First-principles data

Formula & Symmetry & Case & Functional & Remark & Result \\
\hline
NiZnGa₄ & C2/m, No. 12 & - & LDA & - & D(E) averaged from about 0.2 eV below to about 0.2 eV above EF 0.320 states/eV per atom \\
VTiO₄ & Cmmm, No. 65 & - & HSE06 & - & net magnetization 0.17 μB per atom \\
Li3TaO4 & Pmn21 & - & PBE & doubtful & hole effective mass mh* harmonically averaged over directions 3.229 m₀ \\
PdPt₃GeSi & Pmma, No. 51 & - & PBE & - & V/N 15.4 Å³ per atom \\
WMoO₆ & P4/mmm, No. 123 & - & PBE & - & formation enthalpy -2.02 eV atom⁻¹ \\
Cd₆S₃Se₂Te & P4/mmm, No. 123 & P = 8 GPa & PBE & - & V/N 21.0 Å³ per atom \\
PbSnO₂ & P4mm, No. 99 & (001) plane strained biaxially by +1.2% & rev-vdW-DF2 & - & lowest ω_opt(Γ) (< 0 if imaginary) 95.96 cm^-1 \\
3R-MoSe₂ & R3m, No. 160 & (0001) plane strained biaxially by +2% & LDA & - & V/N 19.8 Å³ per atom \\
Pb₂HfRuO₆ & I4/m, No. 87 & (110) plane strained biaxially by +2.4% & r2SCAN & - & calculated Eg 0.00 eV \\
AlBN₂ & Amm2, No. 38 & - & r2SCAN+rVV10 & doubtful: it includes the strain energy of another functional's geometry & formation enthalpy -0.94 eV atom⁻¹ \\
Cs₂Ni₃ZrF₁₂ & R-3m, No. 166 & - & PBE & doubtful & hole effective mass mh* harmonically averaged over directions 1.532 m₀; maximum spin magnetic moment on a single atom 1.723 μB \\
MnPtTe₂ & Imm2, No. 44 & (001) plane strained biaxially by +3.6% & PBEsol & - & V/N 21.8 Å³ per atom \\
Cd2ZnS2Se & I-4m2 & +1% biaxial strain in the (001) plane & LDA & without LO-TO splitting & highest Γ-point phonon frequency 304 cm^-1 \\
K5SeCl3 & P-62m & - & LDA & - & formation enthalpy -1.55 eV atom⁻¹ \\
FeCo3Ni3Ge & P4mm & -3.6% uniaxial strain along [100] & PBEsol & - & c-axis lattice parameter 7.067 angstrom; D_calc 9.363 g/cc; ⟨dNN⟩ 2.428 angstrom; shortest bond length from Ge to its first coordination sphere 2.459 angstrom; distance from germanium to the furthest atom in its first coordination sphere 2.542 angstrom; mean transverse normal strain 1.523 % \\
NbSiC₂ & P3m1, No. 156 & - & PBE & doubtful: it includes the strain energy of another functional's geometry & formation enthalpy 0.05 eV atom⁻¹ \\
InGa2P3 & I-4m2 & +4.5% shear strain between [100] and [001] & MACE-MPA-0 (machine-learned potential) & - & strain energy Es 6.702 meV/atom; shear stress τ 2.095 GPa \\
V2WCrN2 & P4mm & - & r2SCAN & - & D(E) averaged from about 0.2 eV below to about 0.2 eV above EF 0.461 states/eV per atom \\
CaLu₂Ni₂In₇ & R-3m, No. 166 & - & PBE & - & maximum spin magnetic moment on a single atom 0.000 μB \\
AlSe & C2/m & - & PET-MAD-S 1.6+D3(BJ) (machine-learned potential) & without LO-TO splitting & highest Γ-point phonon frequency 452 cm^-1 \\
AgAl5Te8 & F-43m & - & PET-MAD-S 1.6 (machine-learned potential) & - & lowest ω_opt(Γ) (< 0 if imaginary) 53.32 cm^-1 \\
Ge₄P₂BrCl & - & two-dimensional (2D) nanosheet, uniaxial strain εyy = +6%, y in-plane and ⊥ shortest lattice vector & LDA & doubtful & ionisation energy 5.63 eV \\
In₂AlN₃ & Cmc2₁, No. 36 & (100) plane strained biaxially by -1.6% & PBE & - & V/N 13.7 Å³ per atom \\
In4P3As & Amm2 & - & optB88-vdW & - & V/N 27.7 Å³ per atom \\
Nb₃MoN₄ & Pmm2, No. 25 & - & r2SCAN & - & distance from nitrogen to the furthest atom in its first coordination sphere 2.234 angstrom \\
GaAs & P63/mmc & - & LDA & - & D(E) averaged from about 0.2 eV below to about 0.2 eV above EF 0.454 states/eV per atom; average Fermi velocity 8.560 10⁵ m/s \\
Na₂ZnSiO₄ & C222₁, No. 20 & - & r2SCAN & - & electron band mass 0.43 m₀ \\
Sn₃PbO₄ & - & two-dimensional (2D) nanosheet, ΔL/L0 = +1.6% along the in-plane direction orthogonal to a shortest lattice vector, other dimensions clamped & PET-MAD-S 1.6 (machine-learned potential) & - & strain energy Es 2.243 meV/atom; in-plane uniaxial stress (+ tensile, − compressive) 1.240 N/m \\
RhCu & Pmma, No. 51 & - & PBE & - & V/N 13.3 Å³ per atom \\
BaSrTi₂O₆ & Fm-3m, No. 225 & (001) plane strained biaxially by -3% & rigid-ion Morse (force field) & - & strain energy Es 17.84 meV/atom; half-trace of the in-plane stress tensor (compression negative) -8.027 GPa \\
AuPtAl₄ & Cccm, No. 66 & - & PET-OMat-S (machine-learned potential) & without LO-TO splitting & highest Γ-point phonon frequency 342 cm^-1 \\
MgCoCr₄O₈ & F-43m, No. 216 & - & r2SCAN & - & maximum spin magnetic moment on a single atom 2.900 μB \\